Simulation summary

α-cristobalite SiO2(101) surface with 4.9 single silanol groups/nm², reaction Y-O-H* + Zr(NMe2)4 → Y-O-Zr(NMe2)3* + HNMe2 (next cycle's ligand exchange; following O-H* + YCp3 → O-Y(C5H5)2* + CpH and then O-Y(C5H5)2* + H2O → O-Y(C5H5)(OH)* + CpH and then O-Y(C5H5)(OH)* + H2O → O-Y(OH)2* + CpH; the grafted Y is bonded to three O and one OH of the surface), 1.63 nm² surface cell
functional: r2SCAN+rVV10
remark: a surface group had already gained or lost an atom, unlike in the equation; the starting fragment isn't quite the equation's; charges from the smooth valence density
QTAIM charge on the reacting O atom at the transition state: -1.34 e
QTAIM charge on the reacting H atom at the transition state: 0.57 e
QTAIM charge on the reacting Zr atom at the transition state: 2.41 e
QTAIM charge on the reacting N atom at the transition state: -1.30 e

hydroxylated hexagonal La2O3(0001) at a coverage of 10.0 OH per nm², reaction O-H* + O-Ti(NMe2)3* → (O)2Ti(NMe2)2* + HNMe2 (later ligand exchange; following O-H* + Ti(NMe2)4 → O-Ti(NMe2)3* + HNMe2; the grafted Ti is bonded to one O and one OH of the surface), surface cell area 1.20 nm²
functional: r2SCAN+rVV10
q_Bader of the reacting O atom at the TS: -1.35 e
q_Bader of the reacting H atom at the TS: 0.54 e
q_Bader of the reacting Ti atom at the TS: 2.16 e
q_Bader of the reacting N atom at the TS: -1.17 e